With HSE12, we obtain for the (001) surface of Ba-Pd-Ga compound BaPdGa (P2₁3) (10.2 Å film) a DOS within ~0.2 eV of E_F of 0.378 states/eV per atom.
Calculations on PdSnS (Pca21) with DFT-PBEsol yield a volume of 19.0 Å^3/atom.
Calculations on a (100) film of SrAu2Al2 (about 9 Å thick (on the ordered crystal's own axes)) with DFT-r2SCAN yield a DOS within ~0.2 eV of E_F of 0.594 states/eV per atom.
With DFT-HSE06, we obtain for the (010) surface of CaMg2S3 (Immm) (8.1 Å film) a mean nearest-neighbour (NN) spacing of 2.611 Å, a distance between the top and bottom atomic planes of the slab of 5.600 Å and a minimum nearest-neighbour distance of 2.537 Å.